Task: estimate the r2SCAN, calibrated result for Ba₃O₁₀Ru₂ (No. 143) (element: Ru).
Answer: δIS(⁹⁹Ru) 0.66 mm/s